Calculated properties

Task: estimate the r²SCAN result for O substituting for F (site 6 of 6) in a sheet of CuV2F12 (2.08% O) (remark: doubtful).
Answer: ionisation energy 8.15 eV

Q: What does LDA give for a freestanding sheet of Pt₂S₁₀Sn₃ (C2/m) (1-layer slab)?
A: The ionisation energy is 6.54 eV.

Task: estimate the r2SCAN+D3(BJ)-ATM result for a (010)-oriented AgLaSSrTe₂ surface (Cmcm) (7.2 Å thick film).
Answer: ionisation energy 4.26 eV

Task: estimate the r2SCAN+D3(BJ) result for a neutral Te-on-Sn antisite (TeSn) in a sheet of Se₆Sn₂Te (periodic cell with 27 atoms).
Answer: ionisation energy 5.77 eV

Q: What does MS-PBEl give for a (010)-oriented ordered GeS₀.₄Se₀.₂Te₀.₄ surface (Cm) (5.9 Å thick film)?
A: The ionisation energy is 4.74 eV.

Q: What does r2SCAN+D3(BJ)-ATM give for a neutral Ge-on-As antisite (GeAs) (site 4 of 4) in a sheet of As₂Ge (periodic cell with 48 atoms)?
A: The ionisation energy is 5.18 eV.

Q: What does TASK give for a freestanding sheet of ClH₂La (R3̄m) (1-layer slab)?
A: The ionisation energy is 6.53 eV.

Task: estimate the GGA-PBEsol result for the (11-20) surface of Zr3N4 (R-3m) (5.1 Å film).
Answer: ionisation energy 3.17 eV

Task: estimate the BLYP result for the (110) surface of AgInHfS3 (Cmcm) (3.5 Å film).
Answer: ionisation energy 4.31 eV

Q: What does r²SCAN give for a freestanding sheet of Pt₂Se₈SnTi (Cm) (thickness of 3 layers) (remark: doubtful: the reference from which the result counts may be unsound)?
A: The ionisation energy is 5.54 eV.

Q: What does HSEsol give for a (010)-oriented AlLiSe₂ surface (Pna2₁) (4.1 Å thick film)?
A: The ionisation energy is 6.70 eV.

Task: estimate the r²SCAN result for the (100) surface of Cd5Se4Te (I-4) (4.9 Å film).
Answer: ionisation energy 5.84 eV

Task: estimate the r²SCAN result for a (100)-oriented CoO₄V surface (Cmcm) (8.1 Å thick film).
Answer: ionisation energy 6.07 eV

Task: estimate the HSE06+D3 result for a freestanding sheet of Se₂Te (C2/m) (thickness of 2 layers).
Answer: ionisation energy 5.48 eV

Q: What does GGA-PBEsol give for a (112̄0)-oriented In₂P₂Sr surface (R3̄m) (8.2 Å thick film)?
A: The ionisation energy is 3.60 eV.

Task: estimate the r²SCAN result for a (100)-oriented GeLa₂S₅ surface (Pbam) (3.9 Å thick film).
Answer: ionisation energy 6.16 eV

Task: estimate the HSE06 result for a (110)-oriented O₈Pb₂Ti₃ surface (C2/m) (5.3 Å thick film).
Answer: ionisation energy 6.43 eV

Task: estimate the LDA result for the (010) surface of K2HgTe2 (C2/m) (7.0 Å film).
Answer: ionisation energy 5.02 eV

Q: What does HISS give for the (001) surface of Sr2CrN3 (P-1) (6.0 Å film)?
A: The ionisation energy is 4.27 eV.

Task: estimate the r2SCAN+D3(BJ)+SOC result for a freestanding sheet of ordered BiSbS₁.₅Te₁.₅ (Pm) (thickness of 2 layers).
Answer: ionisation energy 5.21 eV

Task: estimate the GGA-PBEsol result for the (010) surface of BaC2 (C2/c) (9.4 Å film).
Answer: ionisation energy 3.94 eV

Task: estimate the rev-vdW-DF2 result for a sheet of Hf4ZrS10 (C2/m) (1 layer).
Answer: ionisation energy 6.53 eV

Q: What does HSEsol give for the (100) surface of Sr3AsSb (Pmmn) (9.5 Å film)?
A: The ionisation energy is 3.34 eV.

Q: What does rVV10 give for a sheet of Hf4ZrS5Se5 (Cm) (2 layers)?
A: The ionisation energy is 5.89 eV.